Formula & System & Functional & Remark & Classical capture barrier from the configuration-coordinate curves (hole capture at charge -1) [eV] \\
\hline
monoclinic hafnia & F in an interstitial position, net magnetization 1 μB (q = 0), 0 μB (q = -1), metastable geometry for q = 0 & DD-r²SCAN & the host also self-traps holes; from an extrapolated curve; such barriers missed their lab check, and real ones can be far lower & 0.01 \\